First-principles data

Calculations on GeAs2S [P-3m1, trigonal] with rev-vdW-DF2 yield a ΔHf of -0.13 eV/atom.
With r²SCAN+rVV10, we obtain for Mg2Sc2Te5 [Cm, monoclinic] a calculated smallest valence-to-conduction band separation at the same k-point of 0.84 eV.